r2SCAN meta-GGA predicts that a (010) film of LaPTe (about 8 Å thick (on the ordered crystal's own axes), with S for the outermost Te) has an ionisation energy of 4.08 eV. HSE06 hybrid DFT predicts that a (100) slab of uranium(VI) oxide (UO3) (#19) (d_slab = 10.4 Å) has an ionisation energy of 7.93 eV. TM predicts that the (10-10) MgO3Zn2 surface (#164) (d_slab = 10.4 Å) has an ionisation energy of 5.32 eV. r2SCAN+D3(BJ) predicts that the (010) AgCsS3 surface (#15) (d_slab = 12.9 Å) has an ionisation energy of 4.98 eV. r2SCAN meta-GGA gives the (110) AlN2Sc surface (#129) (d_slab = 10.8 Å) an ionisation energy of 3.85 eV. In experiments on SnO2 (P42/mnm), the ionisation energy is 7.9 eV. DFT-LDA gives the (110) alpha-PbO2-type stannic oxide surface (#60) (d_slab = 3.7 Å) an ionisation energy of 7.98 eV. HISS gives a (100) slab of europium hydride bromide (EuHBr) (#129) (d_slab = 10.1 Å) an ionisation energy of 4.33 eV. MS1 predicts that the (010) surface of Y2ScIn3Se6 (C2/m) (12.0 Å film) has an ionisation energy of 3.90 eV.